DFT results

a-GeO2, reaction Ge-O + HCl → Ge-Cl + H-O of one molecule with one Ge-O bond, in the activated complex for reaction at Ge in 4-fold O coordination, cleaving a typical 1.74 Å bond to O that links 2 Ge at an angle of 127° | r2SCAN+rVV10 (remark: a learned potential made the glass; other bonds change too; the attacked bond doesn't fully break; a higher saddle may lie on the way) | distance from the attacked Ge to the leaving O 1.95 Å | distance from the attacked Ge to the molecule's Cl 2.49 Å | distance from the molecule's Cl to the transferred H 2.55 Å | distance from the leaving O to the transferred H 0.99 Å